Calculated properties

SrCa(O$_2$)$_2$ (space group C2, No. 5) by DFT (r2SCAN) (remark: without LO-TO splitting) => ω$_{max}$(Γ) 885 cm-1
Cd4ZnTe5 (space group R3m) by DFT (r2SCAN) => NLO coefficient d$_{powder}$ 56.6 pm/V, largest nonlinear optical coefficient d with fundamental and second harmonic polarised in the same direction 85.6 pm/V, Miller δ 0.196 pm/V
barium copper oxide BaCu$_2$O$_3$ (space group Cmmm, No. 65), at 300 kelvin by DFT (r2SCAN) => frequency at 50% cumulative lattice thermal conductivity for 100 nm grains 93 cm-1, frequency at 90% cumulative lattice thermal conductivity for 100 nm grains 259 cm-1
potassium molybdate (space group C2/m, No. 12), holes by r²SCAN with spin–orbit coupling => thermoelectric power at 600 K and a carrier density of 1e+18 cm⁻³ 743 uV/K, thermoelectric power at 600 K and a carrier density of 1e+19 cm⁻³ 545 uV/K, thermoelectric power at 600 K and a carrier density of 1e+20 cm⁻³ 348 uV/K, thermoelectric power at 600 K and a carrier density of 1e+21 cm⁻³ 160 uV/K
CuGa2AsTe2 (space group I-4m2) by HSE06 with spin–orbit coupling => Seebeck coefficient at zero doping and T = 600 K -419 uV/K, Seebeck coefficient at zero doping and T = 900 K -292 uV/K
Al$_2$(Se$_2$O$_5$)(SeO$_3$)$_2$ (space group Pc, No. 7), at 300 kelvin by DFT (r2SCAN) => lattice thermal conductivity κ$_L$ 3.5 W/mK, k$_L$ (no isotope scattering) 3.5 W/mK, κ$_L$ at 100 nm grain size 2.3 W/mK, phonon thermal diffusivity D$_{ph}$ 1.6 mm²/s, constant-volume heat capacity 2.23 MJ/(m³ K), C$_v$-weighted anharmonic phonon linewidth as % of frequency 2.0
barium diselenide (space group C2/c, No. 15), n-type carriers by r²SCAN with spin–orbit coupling (remark: The undoped crystal's own electrons and holes change the coefficient by 10 μV/K or more up to 10¹⁸ per cm³ at 900 K, and the second set's often at heavier doping and lower temperature too. Those values hang on the gap, and on giving electrons and holes the same relaxation time. r2SCAN usually makes a gap too narrow. HSE06 gives these bands a gap of 1.58 eV) => thermoelectric power at 900 K and a carrier density of 1e+18 cm⁻³ -628 uV/K, thermoelectric power at 900 K and a carrier density of 1e+19 cm⁻³ -536 uV/K, thermoelectric power at 900 K and a carrier density of 1e+20 cm⁻³ -340 uV/K, thermoelectric power at 900 K and a carrier density of 1e+21 cm⁻³ -136 uV/K
AgIn(SeO4)2 (space group C2/m), holes by r²SCAN with spin–orbit coupling (remark: The undoped crystal's own electrons and holes change the coefficient by 10 μV/K or more up to 10¹⁸ per cm³ at 900 K, and the second set's often at heavier doping and lower temperature too. Those values hang on the gap, and on giving electrons and holes the same relaxation time. r2SCAN usually makes a gap too narrow. HSE06 gives these bands a gap of 2.76 eV; The holes are so heavy that they may hop rather than move in bands, which the calculation assumes) => maximum power factor divided by relaxation time at room temperature 10 ×10¹⁰ W/(m K² s), maximum power factor divided by relaxation time at 600 K 9.3 ×10¹⁰ W/(m K² s), maximum power factor divided by relaxation time at 900 K 8.5 ×10¹⁰ W/(m K² s)
Ca$_3$Mn(SO$_4$)$_2$(OH)$_6$·3H$_2$O (space group P6$_3$/mmc, No. 194) by r²SCAN+U => specific heat at constant volume at 298 K 0.938 J/(g K)
YPt5Al2 (space group I4/mmm) by DFT (r2SCAN) => averaged Y self-IFC 160 N/m, averaged Pt self-IFC 143 N/m, averaged Al self-IFC 152 N/m
CsSi(P$_2$O$_7$)F (space group P2$_1$, No. 4) by DFT (r2SCAN) => average phonon frequency of the Cs atoms 58 cm-1, average phonon frequency of the Si atoms 513 cm-1, average phonon frequency of the P atoms 658 cm-1, average phonon frequency of the O atoms 560 cm-1, average phonon frequency of the F atoms 358 cm-1
Sr2TmSbO6 (space group P21/c), at 300 K by DFT (r2SCAN) => a-axis phonon thermal conductivity κ$_{ph}$ 3.6 W/mK, b-axis lattice thermal conductivity 3.6 W/mK, phonon thermal conductivity parallel to c 3.6 W/mK
Ag$_2$VO$_2$(AsO$_4$) (space group P$\bar{1}$, No. 2) by DFT (r2SCAN) => specific heat at constant volume at 298 K 0.435 J/(g K)
barium calcium silicide BaCaSi (space group P4/nmm, No. 129), at 600 kelvin by DFT (r2SCAN) => size of cubic forces relative to harmonic forces in per cent for classical thermal motion 25, percent 4-phonon contribution to τ⁻¹ of heat-carrying phonons 27, off-diagonal contribution to lattice thermal conductivity in percent 10
CaPdIn (space group Pnma) by DFT (r2SCAN) => Δa/a (%) per 1% ΔV/V 0.46, relative change in lattice constant b (%) for a volume expansion of 1% 0.32, linear strain along c (%) per 1% increase in volume 0.22
silver magnesium gallium telluride AgMgGaTe$_3$ (space group Cm, No. 8), n-type carriers by r²SCAN with spin–orbit coupling (remark: The undoped crystal's own electrons and holes change the coefficient by 10 μV/K or more up to 10¹⁸ per cm³ at 600 K and up to 10¹⁹ at 900 K, and the second set's often at heavier doping and lower temperature too. Those values hang on the gap, and on giving electrons and holes the same relaxation time. r2SCAN usually makes a gap too narrow. HSE06 gives these bands a gap of 0.97 eV) => thermoelectric power at 900 K and a carrier density of 1e+18 cm⁻³ -221 uV/K, thermoelectric power at 900 K and a carrier density of 1e+19 cm⁻³ -359 uV/K, thermoelectric power at 900 K and a carrier density of 1e+20 cm⁻³ -207 uV/K, thermoelectric power at 900 K and a carrier density of 1e+21 cm⁻³ -59 uV/K